DFT results

compound; space group; system; functional; remark; result; measured
MnFe2Ni2; P4/mmm, tetragonal; -; MACE-MPA-0 (machine-learned potential); doubtful: it relaxed to a cell whose proportions differ from the given one's by over 8%; bulk modulus 153 GPa; -
C15 ZrFe2; Fd-3m; neutral Fe vacancy, 24-atom cell; DFT (r2SCAN); -; "average nearest-neighbor outward relaxation at the defect site -0.018 angstrom; maximum displacement of a host atom from its unrelaxed position 0.021 angstrom"; -
Zr3VS8; R-3m, rhombohedral; atomically thin sheet, thickness 1 layer; DFT (LDA); -; work function φ 6.17 eV; -
Ba2MgAg3Zn4; P-4m2; neutral Ag interstitial, 30-atom cell, from the pure elements; hybrid DFT (HSE06); doubtful: it includes the strain energy of another functional's geometry; formation enthalpy 0.69 eV; -
La2IrPd (010) surface; P21/m, monoclinic; 6.5 Å thick layer; DFT-PBEsol; -; electronic DOS in a window of about ±0.2 eV centered on the Fermi energy 0.803 states/eV per atom; -
Pd2AuAg2In2; C2/m, monoclinic; neutral palladium-on-gold antisite defect, 28-atom simulation cell; DFT-PBEsol; -; electronic DOS in a window of about ±0.4 eV centered on the Fermi energy 0.340 states/eV per atom; -
Nb6RhAu; Pm-3, cubic; hafnium-on-niobium substitution, 1-in-24 replacement; OFR2; -; electronic DOS in a window of about ±0.4 eV centered on the Fermi energy 0.981 states/eV per atom; -
Y3Cu2Ga9; C2/m, monoclinic; neutral gallium vacancy (6-fold site), 28-atom cell, chemical potentials of the pure elements; BEEF-vdW; doubtful: it includes the strain energy of another functional's geometry; formation enthalpy 0.56 eV; -
MnFe3Ni; I4mm, tetragonal; -; DFT-PBEsol; -; E_form 0.10 eV atom⁻¹; -
GaGe2Bi; -; (110)-cut slab, thickness: approx. 8 Å; DFT-PBEsol; -; computed VBM–CBM gap 0.00 eV; -
In4GaPAs4 (010) surface; Cm, monoclinic; 6.3 Å thick layer; DFT (r2SCAN); -; ionization potential 5.21 eV; -
Nb2BGe; P63/mmc, hexagonal; neutral niobium vacancy, 32-atom cell, chemical potentials of the pure elements; rMS-RPBEl; doubtful: it includes the strain energy of another functional's geometry; formation enthalpy 4.80 eV; -
MgIrRhAl (110) surface; F-43m, cubic; 4.3 Å thick layer; vdW-DF2; -; work function φ 4.70 eV; -
TlAu3O6; C2/m, monoclinic; atomically thin sheet, thickness 1 layer; HSE06+D3; -; computed VBM–CBM gap 3.23 eV; -
Ba3Zn4Ge2; C2/m; (110) surface, 16.5 Å film; HISS; -; work function φ 3.16 eV; -
cuprite (cuprous oxide); -; -; DFT-PBEsol; -; computed VBM–CBM gap 0.56 eV; band gap = 2.1 eV (direct)
La4N2O; R-3m, rhombohedral; -; MACE-MPA-0 (machine-learned potential); -; lowest Γ-point phonon frequency excluding acoustic modes (imaginary reported as negative) 40.56 cm-1; -
LaPtSbO6; P312, trigonal; -; DFT (r2SCAN); -; average volume per atom 14.0 Å3/atom; -
Ag2CuPS4; I-4; Ge substituting for P, 1 in 4; hybrid DFT (HSE06); doubtful: it includes the strain energy of another functional's geometry; substitutional energy 0.69 eV; -
SrCa3Pt2Cu2Al8; Cm; -; r²SCAN+SOC; doubtful: it includes the strain energy of another functional's geometry; mixing energy relative to Sr2PtCuAl4 and Ca2PtCuAl4 in the Amm2 structure 7.325 meV/atom; -
Ta3Ti2V2C7; R-3m, rhombohedral; fluorine-on-carbon substitution (next to 6 Ta), 14.3% F doping; DFT (r2SCAN); -; electronic DOS in a window of about ±0.4 eV centered on the Fermi energy 0.391 states/eV per atom; -
Li4Rh2AlGa; P-4m2, tetragonal; -; DFT (r2SCAN); doubtful: two programs disagree under PBEsol; n(193 nm) 1.233; -
TaMoS2Se2; P2/m, monoclinic; atomically thin sheet, 3L; r²SCAN+D3(BJ); -; "nearest-neighbor distance averaged over all atoms 2.466 angstrom; geometric thickness (center to center of the outermost atoms) 15.80 angstrom; mean spacing of neighbouring layers 6.289 angstrom"; -
half-Heusler MgPdSb (110) surface; -; 15.5 Å thick layer; r²SCAN+SOC; doubtful; electronic DOS in a window of about ±0.2 eV centered on the Fermi energy 0.411 states/eV per atom; -